First-principles data

intermetallic RuCo$_{3}$Cu$_{2}$ in No. 47; MACE-MPA-0 (machine-learned potential); volume 12 Å³ per atom
In$_{2}$AlGaO$_{6}$ (indium aluminum gallium oxide) in No. 146, applied [1$\bar{1}$00]–[0001] shear of +2.25%; DFT (LDA); computed band gap 2.1 eV
SnSiO$_{4}$ in No. 5, at 4.5 gigapascals; PBEsol+D3(BJ) (remark: doubtful); hole mass (harmonic mean over directions) 5.651 m_e
Cd3F2Br4 in I4/mmm, +2.4% biaxial strain in the (001) plane, other dimensions held; DFT-PBEsol; mean distance to the nearest neighbour 2.415 Å; shortest distance from F to its first shell of neighbours 2.119 Å; longest distance from F to its first shell of neighbours 2.119 Å
CaSrSn$_{2}$O$_{6}$ (calcium strontium tin oxide) in No. 123, at 6 gigapascals; HSE06@PBE; computed band gap 3.9 eV
Cu$_{2}$GaAlO$_{4}$ (copper gallium aluminum oxide) in No. 164, uniaxially strained by +2% along [0001]; DFT-PBEsol (remark: doubtful); hole mass (harmonic mean over directions) 4.292 m_e
HgZnPI in Pmm2; DFT-PBEsol; volume 28 Å³ per atom
In$_{2}$GaPAs$_{2}$ in No. 156; PBE+D3(BJ); formation energy -0.2 eV per atom
Cs$_{2}$Cu$_{2}$Cl$_{3}$Br$_{3}$ in No. 8, +1.6% axial strain along [010] at fixed cross-section; DFT (LDA); largest spin moment on one atom 0.000 μB
magnesium metasilicate in No. 155, uniaxially strained by +1.2% along [1$\bar{1}$00]; DFT-PBE; mean transverse strain -0.299 %
SnZnS$_{2}$ (tin zinc sulfide) in No. 6; rVV10; lowest optical phonon at the zone centre (negative if imaginary) 47.09 cm⁻¹
SnCdSSe, sheet; DFT-PBEsol; computed band gap 0.6 eV
Ir5Sn7 in I4mm; LAK (remark: doubtful: it includes the strain energy of another functional's geometry); formation energy -0.2 eV per atom
Hf3ZrO8 in Pmm2, +0.8% biaxial strain in the (100) plane; DFT-PBEsol (remark: doubtful); hole mass (harmonic mean over directions) 1.181 m_e
MgLa$_{2}$O$_{4}$ (magnesium lanthanum oxide) in No. 139; WC; computed band gap 2.4 eV
In4P3As in Amm2, +2% uniaxial strain along [001], other dimensions held; DFT-PBEsol; mean distance to the nearest neighbour 2.573 Å; shortest distance from As to its first shell of neighbours 2.620 Å; longest distance from As to its first shell of neighbours 2.629 Å